Calculated properties

strained cells' stresses (r2SCAN+rVV10) predicts that orthorhombic Rb2Te3 in Pnma, #62 has a longitudinal modulus, as AMSET was given it of 27 GPa.
r2SCAN+D4 predicts that TiOF in P4/mmm has a shear modulus of 105 GPa and a Young's modulus of 269 GPa.
r2SCAN gives orthorhombic Sr2Ir2Cu in Immm, #71 a net moment of 0.00 μB per atom.
PBEsol predicts that cubic In4Bi3As in P-43m, #215 has a bulk modulus of 39 GPa.